Relaxed structures from a DFT study of an As vacancy near the interface of Al2O3 on In-terminated InAs(001)

They can include metastable forms and reference structures, such as a clean host or a free molecule. Learned potentials proposed many of the starting structures, and made any amorphous part.

A periodic cell (Al62As39H2In48O104, charge -4, net moment 1 μB), relaxed in r2SCAN:
255
Lattice="12.2171 0 0 0 12.2171 0 -0.1269 -0.2775 28.9809" pbc="T T T"
In 3.299 5.459 0.032
In 2.674 0.206 0.333
In 6.316 8.782 0.549
In 8.941 6.132 0.601
In 11.967 9.018 0.565
In 6.166 3.058 0.694
In 9.318 11.797 0.688
As 1.402 4.21 1.461
As 4.442 7.341 1.651
As 1.468 10.597 1.807
As 10.755 1.37 1.91
As 4.41 1.502 1.868
As 7.425 10.628 2.007
As 10.636 7.403 2.108
As 7.556 4.618 2.206
In 0.069 5.792 3.324
In 2.996 8.97 3.266
In 9.168 2.929 3.444
In 2.883 3.026 3.373
In 5.905 -0.034 3.478
In 9.053 9.035 3.462
In 0.022 12.085 3.485
In 5.868 6.077 3.555
As 1.505 7.442 4.845
As 7.55 1.43 4.922
As 4.455 10.508 4.89
As 10.63 10.558 4.917
As 1.508 1.435 4.959
As 10.706 4.422 4.956
As 4.397 4.464 5.004
As 7.495 7.564 4.982
In 9.06 5.978 6.444
In 12.146 8.962 6.407
In -0.03 2.896 6.546
In 6.064 2.982 6.508
In 6.011 9.087 6.53
In 3 12.073 6.476
In 9.084 12.087 6.456
In 2.901 5.984 6.587
As 10.608 7.481 7.942
As 1.461 10.509 7.93
As 4.518 1.409 7.983
As 10.595 1.376 7.963
As 7.683 4.388 8.043
As 4.543 7.489 8.022
As 7.532 10.627 8.024
As 1.314 4.525 8.116
In 12.16 12.082 9.441
In 2.915 2.928 9.484
In 6.118 5.932 9.524
In 2.993 9.027 9.519
In 9.054 8.99 9.471
In 6.082 -0.01 9.612
In 9.604 3.2 9.728
In 11.564 5.675 9.768
As 1.357 7.363 10.744
As 1.279 1.526 11.027
As 7.698 1.599 10.981
As 4.514 4.394 11.017
As 4.476 10.634 11.034
As 10.613 10.553 10.957
As 7.685 7.379 11.089
In 11.464 3.079 12.313
In 0.069 8.996 12.31
In 9.637 5.734 12.37
In 2.824 5.925 12.388
In 9.102 -0.072 12.473
In 2.919 0.067 12.498
In 6.014 8.953 12.461
In 6.099 2.954 12.623
As 1.287 4.312 13.871
As 4.341 7.461 13.9
As 10.888 7.536 13.915
As 1.408 10.634 13.915
As 7.474 10.631 13.891
As 7.597 4.603 14.117
As 10.651 1.23 14.221
As 4.485 1.401 14.171
In 9.222 9.152 15.098
In 8.721 2.568 15.325
In 3.118 3.275 15.423
In 2.933 9.183 15.409
In 0.025 5.915 15.49
In 5.768 5.936 15.56
H 8.263 7.72 15.693
In 11.97 11.658 15.676
In 5.882 11.853 15.663
O 7.165 1.307 16.016
O 4.699 10.075 16.154
O 10.998 9.873 16.261
O 4.003 4.955 16.453
O 10.916 5.156 16.791
O 6.342 7.525 16.898
O 1.393 6.653 17.006
O 1.161 0.077 17.217
Al 5.107 8.719 17.218
O 8.232 9.83 17.235
O 2.388 2.622 17.321
O 3.72 7.663 17.259
O 8.921 2.641 17.408
Al 3.035 6.023 17.489
Al 7.925 8.082 17.511
O 1.752 9.627 17.452
O 9.716 7.744 17.634
Al 9.794 5.971 17.749
Al 7.255 1.332 17.769
O 11.479 1.846 17.846
Al 10.765 9.166 17.834
Al 0.941 1.69 17.911
O 8.153 5.336 17.857
O 6.014 0.053 17.964
Al 1.396 8.055 18.096
Al 1.846 11.142 18.349
O 8.665 0.447 18.453
Al 8.654 10.936 18.501
Al 8.222 3.761 18.551
O 5.64 9.592 18.62
Al 9.977 1.751 18.693
O 6.735 2.768 18.745
O 10.416 10.631 18.791
Al 2.954 3.146 18.927
O 2.637 4.89 18.948
O 12.026 8.429 18.877
O 3.399 11.487 18.938
Al 5.076 11.22 18.978
O 7.535 7.729 19.268
O 5.52 5.115 19.435
O 2.332 7.399 19.427
O 10.037 5.898 19.496
O 1.624 2.137 19.595
O 9.228 3.055 19.858
Al 6.392 6.501 19.853
O 8.025 10.224 19.947
O 0.77 11.527 19.861
Al 5.806 3.533 20.039
O 4.24 2.636 20.068
Al 11.179 11.505 20.123
Al 6.565 9.145 20.165
O 10.603 0.926 20.306
Al 1.959 5.737 20.408
O 0.226 6.147 20.358
O 5.28 7.799 20.386
O 11.566 3.374 20.536
Al 11.129 5.015 20.529
Al 11.655 7.801 20.518
Al 3.569 7.911 20.551
O 5.544 10.792 20.764
Al 9.09 6.601 20.854
Al 0.886 2.817 21.039
O 9.904 8.153 20.953
O 7.477 6.065 21.216
O 3.002 9.428 21.237
Al 1.531 -0.044 21.379
Al 10.108 2.384 21.361
Al 8.932 9.727 21.406
O 3.134 6.497 21.515
O 10.604 10.538 21.504
O 3.289 0.098 21.61
Al 4.233 1.646 21.616
O 6.703 3.571 21.57
O 1.752 4.252 21.581
O 5.93 1.08 21.656
O 10.12 5.494 21.882
O 0.293 8.291 21.924
O 7.363 8.8 21.92
Al 4.086 10.671 21.922
O 0.833 1.413 22.099
Al 6.602 11.722 22.219
O 8.775 1.663 22.336
O 8.282 11.152 22.346
O 0.849 10.946 22.436
Al 1.65 9.341 22.458
Al 7.083 2.165 22.605
Al 7.099 5.128 22.685
O 3.837 2.702 22.909
O 10.966 2.981 22.973
O 5.305 5.151 23.012
Al 4.065 6.401 22.972
Al 11.424 10.77 23.069
O 4.841 7.915 23.208
O 5.37 10.93 23.17
Al 8.985 0.188 23.446
Al 1.562 4.615 23.37
O 0.166 5.624 23.424
Al 6.557 8.15 23.365
O 10.856 0.216 23.489
O 8.452 4.31 23.513
Al 12.08 1.71 23.646
Al 10.475 4.94 23.586
O 3.014 10.424 23.59
O 7.168 0.564 23.783
Al 0.031 7.444 23.791
O 1.791 8.247 23.789
Al 4.796 3.708 23.92
O 7.262 6.611 23.922
O 2.905 5.602 24.083
O 11.489 9.383 24.146
O 6.343 2.821 24.175
O 1.12 3.153 24.253
O 10.478 6.727 24.271
Al 4.27 11.32 24.441
O 4.488 0.694 25.037
O 6.59 9.06 24.957
Al 2.627 9.202 25.037
O 8.943 11.332 24.957
Al 8.351 3.621 25.125
O 0.613 0.926 25.222
Al 6.504 1.267 25.327
O 10.07 4.175 25.343
Al 7.497 10.456 25.525
O 4.496 4.42 25.556
Al 7.255 6.363 25.704
O 0.411 7.57 25.656
Al 3.59 6.004 25.774
O 3.492 7.826 25.791
O 4.229 10.17 25.769
O 8.198 2.003 25.89
Al 1.338 2.477 25.864
Al 11.961 9.277 25.881
Al 10.383 6.873 25.998
O 1.415 10.186 25.962
O 7.238 4.605 26.146
Al 5.153 8.459 26.102
O 6.453 11.719 26.206
O 5.636 6.764 26.291
O 11.37 10.925 26.414
Al 0.663 11.797 26.396
O 8.667 7.074 26.455
Al 4.116 1.349 26.639
Al 9.688 11.168 26.58
O 5.662 2.189 26.708
O 2.773 2.33 26.748
Al 5.67 3.965 26.776
O 10.665 8.428 26.84
Al 10.934 4.053 26.862
O 8.407 9.955 26.933
O 0.228 3.183 26.994
O 11.427 5.745 27.016
O 2.372 5.698 27.053
Al 0.805 6.628 27.114
Al 5.137 10.945 27.124
Al 8.743 1.809 27.62
O 9.454 0.202 27.731
O 5.539 9.336 27.678
O 4.071 -0.065 27.753
Al 9.091 8.561 27.754
O 10.109 2.89 27.904
O 0.959 0.356 27.966
H 9.166 5.065 28.105
O 5.046 4.268 28.391
O 0.943 7.643 28.477
O 7.54 1.737 28.828
In 12.026 2.092 28.833
O 7.996 7.719 28.902
O 10.044 9.718 28.931

A periodic cell (Al62As39H2In48O104, charge -3), relaxed in r2SCAN:
255
Lattice="12.2171 0 0 0 12.2171 0 -0.1269 -0.2775 28.9809" pbc="T T T"
In 3.293 5.461 0.033
In 2.688 0.179 0.337
In 6.313 8.771 0.537
In 11.957 9.018 0.544
In 8.931 6.126 0.582
In 6.162 3.034 0.666
In 9.285 11.807 0.67
As 1.396 4.205 1.456
As 4.438 7.336 1.647
As 1.46 10.585 1.802
As 10.745 1.356 1.907
As 4.404 1.497 1.865
As 7.417 10.618 2.005
As 10.632 7.394 2.088
As 7.542 4.604 2.183
In 0.057 5.789 3.31
In 2.995 8.965 3.256
In 9.159 2.932 3.43
In 2.875 3.02 3.369
In 9.053 9.026 3.443
In 5.861 6.06 3.544
In 0.019 12.079 3.48
In 5.896 12.169 3.47
As 1.506 7.43 4.831
As 7.543 1.421 4.907
As 10.703 4.414 4.943
As 4.446 10.501 4.888
As 10.625 10.55 4.903
As 1.502 1.428 4.954
As 4.386 4.458 5.003
As 7.489 7.556 4.96
In 9.052 5.973 6.417
In 12.149 8.96 6.389
In 9.069 12.07 6.441
In 12.178 2.886 6.534
In 6.05 2.965 6.501
In 6.008 9.073 6.516
In 2.992 12.068 6.471
In 2.894 5.98 6.592
As 10.584 1.361 7.941
As 10.601 7.479 7.91
As 1.458 10.505 7.926
As 4.497 1.403 7.988
As 7.679 4.381 8.015
As 4.548 7.483 8.022
As 7.521 10.612 8.02
As 1.292 4.52 8.113
In 12.137 12.072 9.428
In 2.891 2.927 9.492
In 6.123 5.915 9.516
In 2.999 9.031 9.515
In 9.061 8.978 9.453
In 6.069 -0.022 9.608
In 9.591 3.183 9.693
In 11.55 5.698 9.75
As 1.363 7.364 10.73
As 10.61 10.538 10.95
As 1.221 1.536 11.031
As 7.693 1.587 10.963
As 4.514 4.385 11.007
As 4.473 10.629 11.047
As 7.729 7.339 11.081
In 0.083 8.996 12.299
In 11.454 3.101 12.396
In 9.707 5.748 12.403
In 2.835 5.929 12.372
In 9.092 -0.085 12.452
In 2.898 0.08 12.507
In 6.038 8.931 12.463
In 6.104 2.949 12.611
As 1.308 4.325 13.876
As 4.345 7.462 13.889
As 10.912 7.557 13.934
As 1.421 10.617 13.921
As 7.473 10.632 13.887
As 7.61 4.598 14.1
As 10.628 1.21 14.212
As 4.486 1.407 14.164
In 9.214 9.161 15.114
In 8.715 2.567 15.326
In 3.134 3.279 15.431
In 2.938 9.167 15.435
In 0.042 5.916 15.498
In 5.782 5.951 15.544
H 8.271 7.712 15.679
In 11.987 11.654 15.676
In 5.875 11.857 15.666
O 7.159 1.308 16.012
O 4.712 10.075 16.145
O 10.998 9.88 16.262
O 4.019 4.969 16.444
O 10.929 5.15 16.787
O 6.356 7.523 16.893
O 1.404 6.662 17.004
O 1.168 0.077 17.214
O 3.734 7.675 17.226
Al 5.128 8.725 17.214
O 8.241 9.82 17.238
O 2.388 2.627 17.315
O 8.917 2.64 17.403
Al 3.049 6.035 17.492
Al 7.934 8.069 17.523
O 1.749 9.626 17.452
O 9.727 7.739 17.628
Al 9.803 5.964 17.744
Al 7.25 1.333 17.768
O 11.474 1.832 17.831
O 8.16 5.333 17.831
Al 10.765 9.169 17.838
Al 0.938 1.692 17.904
O 6.007 0.055 17.956
Al 1.388 8.058 18.102
O 8.66 0.445 18.446
Al 1.845 11.141 18.354
Al 8.219 3.764 18.545
Al 8.655 10.934 18.503
O 5.654 9.595 18.618
Al 9.975 1.749 18.689
O 6.73 2.772 18.74
O 10.417 10.634 18.793
Al 2.953 3.147 18.927
O 2.643 4.893 18.94
O 12.026 8.436 18.887
O 3.401 11.477 18.938
Al 5.079 11.22 18.979
O 7.54 7.721 19.275
O 5.524 5.119 19.434
O 2.353 7.398 19.409
O 10.032 5.891 19.491
O 1.618 2.138 19.584
O 9.22 3.05 19.85
Al 6.388 6.504 19.87
O 8.028 10.222 19.948
O 0.77 11.527 19.863
Al 5.806 3.535 20.041
O 4.236 2.642 20.072
Al 11.179 11.507 20.127
Al 6.567 9.149 20.172
O 10.602 0.929 20.302
Al 1.961 5.735 20.401
O 0.23 6.158 20.354
O 5.278 7.807 20.386
O 11.559 3.38 20.519
Al 11.132 5.024 20.53
Al 11.658 7.811 20.533
Al 3.568 7.916 20.556
Al 9.087 6.606 20.848
O 5.545 10.794 20.764
Al 0.873 2.812 21.027
O 9.906 8.156 20.954
O 7.477 6.072 21.227
O 2.998 9.43 21.247
Al 1.531 -0.047 21.384
Al 10.103 2.39 21.355
Al 8.932 9.731 21.412
O 3.128 6.501 21.513
O 10.606 10.539 21.51
O 3.288 0.101 21.612
Al 4.229 1.652 21.623
O 6.702 3.579 21.574
O 1.744 4.247 21.568
O 5.927 1.086 21.659
O 10.12 5.503 21.879
O 0.3 8.289 21.943
O 7.363 8.805 21.925
Al 4.087 10.675 21.922
O 0.833 1.414 22.095
Al 6.601 11.73 22.223
O 8.773 1.671 22.337
O 8.281 11.16 22.345
O 0.85 10.947 22.444
Al 1.658 9.346 22.483
Al 7.08 2.172 22.605
Al 7.099 5.139 22.696
O 3.833 2.708 22.918
O 10.969 2.983 22.96
O 5.301 5.16 23.01
Al 4.06 6.406 22.971
Al 11.425 10.774 23.077
O 4.84 7.918 23.203
O 5.367 10.937 23.17
Al 8.985 0.197 23.444
Al 1.544 4.602 23.354
O 0.157 5.621 23.418
Al 6.556 8.156 23.374
O 10.857 0.222 23.492
O 8.459 4.321 23.516
Al 12.079 1.711 23.644
Al 10.467 4.945 23.584
O 3.013 10.421 23.599
O 7.167 0.573 23.786
Al 0.031 7.442 23.789
O 1.794 8.246 23.815
Al 4.796 3.72 23.919
O 7.261 6.618 23.939
O 2.882 5.593 24.065
O 6.343 2.834 24.178
O 11.496 9.389 24.159
O 1.106 3.152 24.259
O 10.48 6.731 24.276
Al 4.27 11.321 24.445
O 4.49 0.696 25.047
O 6.591 9.076 24.96
O 8.947 11.341 24.956
Al 8.352 3.625 25.125
Al 2.652 9.197 25.053
O 0.622 0.921 25.232
Al 6.501 1.279 25.329
O 10.077 4.163 25.341
Al 7.5 10.468 25.529
O 4.5 4.463 25.554
Al 7.292 6.381 25.727
O 0.394 7.552 25.667
Al 3.508 5.982 25.753
O 3.525 7.798 25.79
O 4.229 10.165 25.775
O 8.194 2.007 25.895
Al 1.33 2.477 25.869
Al 11.978 9.283 25.889
Al 10.42 6.892 26.004
O 1.431 10.178 25.987
Al 5.182 8.449 26.131
O 7.252 4.614 26.15
O 6.455 11.731 26.213
O 5.729 6.805 26.39
O 11.385 10.931 26.423
Al 0.678 11.799 26.414
O 8.709 7.09 26.468
Al 4.113 1.371 26.638
Al 9.701 11.174 26.57
O 5.657 2.218 26.708
O 2.772 2.355 26.744
Al 5.672 4.004 26.776
Al 10.923 4.049 26.866
O 10.696 8.441 26.874
O 8.421 9.962 26.931
O 0.212 3.163 27.009
O 11.418 5.737 27.037
O 2.336 5.676 27.056
Al 0.787 6.62 27.135
Al 5.133 10.96 27.122
Al 8.737 1.804 27.618
O 4.062 -0.05 27.748
O 9.477 0.21 27.723
O 5.535 9.363 27.697
Al 9.097 8.564 27.755
O 10.092 2.897 27.919
O 0.966 0.368 27.99
H 9.132 5.05 28.09
O 5.033 4.269 28.395
O 0.956 7.627 28.498
O 7.539 1.685 28.834
In 11.993 2.089 28.837
O 8.001 7.724 28.909
O 10.032 9.724 28.951

A periodic cell (Al62As39H2In48O104, charge -3), relaxed in r2SCAN:
255
Lattice="12.2171 0 0 0 12.2171 0 -0.1269 -0.2775 28.9809" pbc="T T T"
In 3.292 5.46 0.025
In 2.684 0.175 0.334
In 6.307 8.777 0.542
In 11.955 9.008 0.541
In 8.93 6.124 0.585
In 6.161 3.036 0.672
In 9.294 11.802 0.672
As 1.4 4.208 1.459
As 4.437 7.333 1.648
As 1.457 10.58 1.799
As 10.749 1.355 1.908
As 4.401 1.495 1.862
As 7.418 10.621 2.003
As 10.63 7.394 2.092
As 7.544 4.605 2.187
In 0.057 5.788 3.312
In 2.994 8.962 3.255
In 9.161 2.929 3.429
In 2.878 3.02 3.37
In 9.052 9.027 3.446
In 5.863 6.063 3.546
In 0.022 12.077 3.48
In 5.894 12.17 3.469
As 1.506 7.429 4.833
As 7.544 1.42 4.905
As 10.704 4.412 4.944
As 4.446 10.499 4.887
As 10.626 10.55 4.905
As 1.504 1.427 4.953
As 4.391 4.457 5.002
As 7.491 7.557 4.965
In 9.056 5.973 6.42
In 12.15 8.959 6.391
In 9.069 12.07 6.442
In 12.182 2.887 6.534
In 6.054 2.965 6.502
In 6.008 9.073 6.518
In 2.994 12.068 6.47
In 2.897 5.977 6.592
As 10.586 1.361 7.94
As 10.605 7.476 7.915
As 1.459 10.505 7.927
As 4.499 1.403 7.986
As 7.682 4.381 8.018
As 4.549 7.482 8.023
As 7.522 10.613 8.021
As 1.295 4.521 8.112
In 12.14 12.074 9.43
In 2.892 2.926 9.49
In 6.123 5.915 9.518
In 2.999 9.03 9.516
In 9.062 8.979 9.453
In 6.068 -0.021 9.608
In 9.591 3.178 9.694
In 11.553 5.694 9.757
As 1.363 7.364 10.729
As 10.609 10.541 10.95
As 1.221 1.539 11.032
As 7.69 1.588 10.965
As 4.512 4.385 11.008
As 4.47 10.632 11.046
As 7.726 7.344 11.082
In 0.081 8.996 12.297
In 11.441 3.11 12.379
In 9.687 5.754 12.418
In 2.83 5.927 12.373
In 9.091 -0.083 12.453
In 2.898 0.084 12.509
In 6.035 8.936 12.462
In 6.101 2.949 12.612
As 1.3 4.322 13.875
As 4.34 7.465 13.884
As 10.912 7.56 13.936
As 1.418 10.619 13.919
As 7.47 10.635 13.887
As 7.604 4.598 14.106
As 10.63 1.216 14.208
As 4.485 1.41 14.169
In 9.214 9.168 15.112
In 8.719 2.567 15.329
In 3.127 3.281 15.434
In 2.937 9.17 15.433
In 0.039 5.915 15.5
In 5.772 5.955 15.541
H 8.268 7.72 15.676
In 11.987 11.66 15.674
In 5.876 11.859 15.668
O 7.162 1.309 16.014
O 4.711 10.078 16.142
O 10.997 9.886 16.259
O 4.015 4.97 16.446
O 10.923 5.154 16.789
O 6.354 7.526 16.887
O 1.402 6.662 17.005
O 1.165 0.079 17.215
O 3.732 7.676 17.221
Al 5.125 8.727 17.21
O 8.239 9.827 17.235
O 2.389 2.626 17.32
O 8.92 2.643 17.405
Al 3.047 6.037 17.496
Al 7.933 8.076 17.517
O 1.749 9.628 17.452
O 9.725 7.744 17.626
Al 7.253 1.334 17.771
O 11.477 1.842 17.836
O 8.161 5.339 17.847
Al 9.803 5.97 17.75
Al 10.767 9.172 17.835
Al 0.94 1.693 17.913
O 6.01 0.056 17.959
Al 1.389 8.058 18.102
O 8.664 0.449 18.449
Al 1.845 11.144 18.353
Al 8.223 3.765 18.55
Al 8.656 10.938 18.503
O 5.646 9.595 18.617
Al 9.978 1.752 18.693
O 6.735 2.773 18.743
O 10.418 10.635 18.793
Al 2.956 3.146 18.93
O 2.645 4.891 18.945
O 12.025 8.433 18.882
O 3.401 11.487 18.933
Al 5.077 11.222 18.98
O 7.535 7.729 19.267
O 5.525 5.119 19.434
O 2.358 7.394 19.405
O 10.043 5.9 19.498
O 1.622 2.14 19.594
O 9.229 3.056 19.854
Al 6.394 6.504 19.861
O 8.027 10.225 19.946
O 0.772 11.531 19.862
Al 5.808 3.535 20.041
O 4.242 2.638 20.069
Al 11.18 11.508 20.127
Al 6.566 9.148 20.167
O 10.604 0.93 20.304
Al 1.965 5.734 20.408
O 0.236 6.154 20.353
O 5.282 7.803 20.387
O 11.567 3.377 20.535
Al 11.138 5.02 20.532
Al 11.653 7.805 20.524
Al 3.572 7.915 20.552
O 5.544 10.792 20.764
Al 9.096 6.6 20.86
Al 0.886 2.818 21.043
O 9.903 8.155 20.954
O 7.482 6.067 21.219
O 2.999 9.43 21.238
Al 1.531 -0.042 21.384
Al 10.109 2.389 21.36
Al 8.932 9.73 21.408
O 3.132 6.504 21.515
O 10.604 10.541 21.507
O 3.29 0.1 21.609
Al 4.235 1.648 21.617
O 6.705 3.575 21.573
O 1.753 4.254 21.583
O 5.932 1.083 21.657
O 10.129 5.498 21.885
O 0.291 8.293 21.93
O 7.363 8.804 21.921
Al 4.086 10.673 21.924
O 0.835 1.416 22.105
Al 6.602 11.725 22.219
O 8.778 1.669 22.337
O 8.282 11.157 22.345
O 0.847 10.948 22.438
Al 1.649 9.344 22.462
Al 7.084 2.168 22.606
Al 7.1 5.131 22.688
O 3.838 2.702 22.911
O 10.97 2.986 22.974
O 5.306 5.155 23.013
Al 4.065 6.405 22.972
Al 11.424 10.773 23.073
O 4.84 7.919 23.21
O 5.37 10.935 23.171
Al 8.987 0.193 23.444
Al 1.564 4.617 23.375
O 0.168 5.626 23.428
Al 6.557 8.154 23.365
O 10.858 0.221 23.494
O 8.456 4.317 23.516
Al 10.477 4.94 23.589
O 3.013 10.429 23.593
Al 12.081 1.714 23.653
O 7.17 0.569 23.785
Al 0.032 7.446 23.795
O 1.787 8.255 23.797
Al 4.797 3.711 23.918
O 7.262 6.615 23.923
O 2.907 5.607 24.084
O 6.346 2.826 24.18
O 11.487 9.39 24.156
O 1.12 3.158 24.267
O 10.48 6.727 24.278
Al 4.269 11.328 24.441
O 4.491 0.7 25.045
O 6.591 9.062 24.96
Al 2.627 9.21 25.042
O 8.945 11.334 24.954
Al 8.348 3.624 25.126
O 0.611 0.931 25.241
Al 6.503 1.27 25.33
O 10.071 4.17 25.348
Al 7.498 10.459 25.524
O 4.493 4.418 25.556
Al 7.255 6.369 25.704
O 0.41 7.573 25.664
Al 3.598 6.01 25.773
O 3.488 7.832 25.796
O 4.231 10.175 25.768
O 8.195 2.007 25.898
Al 1.337 2.482 25.878
Al 11.964 9.281 25.887
Al 10.387 6.877 26.004
O 1.419 10.194 25.977
Al 5.151 8.462 26.097
O 7.237 4.611 26.15
O 6.456 11.723 26.211
O 5.629 6.764 26.287
O 11.374 10.926 26.432
Al 0.663 11.803 26.416
O 8.668 7.083 26.457
Al 4.115 1.354 26.645
Al 9.691 11.173 26.572
O 5.663 2.192 26.722
O 2.768 2.328 26.769
Al 5.667 3.971 26.775
Al 10.93 4.054 26.868
O 10.672 8.428 26.86
O 8.411 9.961 26.934
O 0.222 3.176 27.016
O 11.428 5.743 27.02
O 2.376 5.695 27.052
Al 0.809 6.625 27.115
Al 5.138 10.947 27.122
Al 8.74 1.807 27.621
O 9.468 0.207 27.726
O 5.537 9.337 27.678
O 4.068 -0.067 27.755
Al 9.084 8.562 27.754
O 10.101 2.895 27.917
O 0.954 0.363 27.997
H 9.155 5.061 28.089
O 5.038 4.267 28.392
O 0.952 7.621 28.492
O 7.548 1.701 28.844
In 11.999 2.095 28.84
O 7.987 7.715 28.902
O 10.028 9.713 28.948
